Calculated properties

With r²SCAN on r²SCAN+rVV10 geometries, we obtain for an N atom (bonded to H, and to 2 Al and Ni of the surface) of intact adsorbed NH on clean NiAl(110) slab (areal coverage of 1.08 per square nanometer) an initial-state Bader charge of N (no core hole) of -1.80 e, a Bader atomic charge q(N) in the core-hole final state, hole charge counted of -1.54 e and a gain in QTAIM electron population of the adsorbate due to the core hole (exaggerates the charge transfer) of 0.53.